## orthorhombic yttrium(III) telluride (space group Fddd), (010) facet, 12.1-Å-thick slab
DFT (r2SCAN) results
calculated smallest direct gap: 1.182 eV

## monoclinic TiW3O8 (space group P2)
DFT (r2SCAN) results
density: 9.226 g/cm³
mean distance to the nearest neighbour: 1.954 Å
lattice constant a: 4.784 Å
lattice constant b: 5.668 Å
lattice constant c: 4.830 Å
β of the conventional cell: 91.53 °

## monoclinic RuCo2Ni2 (space group C2/m), (100) facet, 10.8-Å-thick slab
HSE12s results
remark: doubtful
work function: 4.29 eV

## cubic copper(I) hexafluoroantimonate (space group Fm-3m), point defect Nb_Sb, site fraction 1/4
DFT (PBEsol) results
remark: doubtful: two programs disagree under PBEsol
substitution energy: -5.00 eV

## trigonal ZrRh3Zn2 (space group P-3m1), point defect Nb_Zr, site fraction 1/6
r2SCAN+SOC results
remark: doubtful: it includes the strain energy of another functional's geometry
substitution energy: 0.79 eV

## orthorhombic Cu2CdGeS2Se2 (space group Fmm2)
DFT (PBEsol) results
volume: 21.0 Å³/atom

## LaZn3Al (space group I4mm)
DFT (PBEsol) results
remark: without LO-TO splitting
highest zone-center phonon: 300 cm-1

## PbZnCd2SSe3 (space group Pm)
BLYP results
remark: doubtful
hole mass (harmonic mean over directions): 0.873 m_e

## Al2AsSb (space group Cm), Bi substituting for Sb (site 1 of 3), 1 in 8
PET-MAD-S 1.6 (machine-learned potential) results
substitution energy: 0.51 eV

## trigonal In2GaP2As (space group P-3m1)
HSEsol results
density of states within about 0.2 eV of the Fermi level: 0.397 states/eV per atom

## monoclinic InCrGaF6 (space group C2), point defect v_F[0] (site 3 of 3), 27 atoms per supercell
DFT (PBEsol) results
net spin moment of the cell: 11 μB
largest spin moment on one atom: 3.201 μB

## triclinic Zr2Pd3Te10 (space group P-1), point defect v_Te[0] (site 3 of 5), 30 atoms per supercell
rev-vdW-DF2 results
density of states within about 0.4 eV of the Fermi level: 0.432 states/eV per atom